Calculated properties

Calculations on migration of the O atom deeper into Al₃Ta at its Al-terminated (110) surface (O coverage 1.4 atoms/nm², from the most stable surface site to the most stable subsurface site up to 2.15 Å deep) with rev-vdW-DF2 (remark: not checked against measurements) yield an overall barrier (without zero-point energy) of 2.52 eV, a zero-point correction to the barrier of -0.03 eV and a rate prefactor (300 °C) of 6.9e+12 s⁻¹.